Formula; Theory; Remark; Adsorption energy relative to the free atom (negative = bound) [eV]
lone Co adatom on 1.5% biaxially compressed Au(111); r2SCAN+rVV10; this method missed its lab check on metal adatoms; -3.013